Calculations on CaPt₃P₂F₂ (space group P6₃/mmc) with r²SCAN yield a formation energy of -1.6 eV per atom. Calculations on Cu₄BeO₅ (space group I4̄m2) with r2SCAN+U yield a formation energy of -1.2 eV per atom.